DFT results

[WC] PdV5 (C2/m, monoclinic), -0.75% biaxial strain in the (001) plane: average DOS within approximately ±0.2 eV of the Fermi level = 0.924 states/eV per atom